Q: What does r2SCAN+rVV10 give for As1 La6 P4 in Cmcm, No. 63?
A: The volume is 28.9 Å³ per atom.

Task: estimate the r2SCAN+rVV10 result for In3NpCl7 in Cm.
Answer: electron density of states mass 11 m_e, effective density of conduction states at 300 K 8.6e+20 per cm³, distance to the next conduction band of its spin 0.00 eV, distance to the conduction bottom of the other spin 0.77 eV, hole mass 1.1 m_e and hole density of states mass 1.4 m_e